DFT results

MnTi3N4 [P4/mmm]
functional: r2SCAN meta-GGA
elastic shear modulus: 178 GPa
modulus of elasticity in tension: 436 GPa

trigonal MnAs2O6 [P-31m, no. 162]
functional: r2SCAN meta-GGA
E_form: -1.53 eV/atom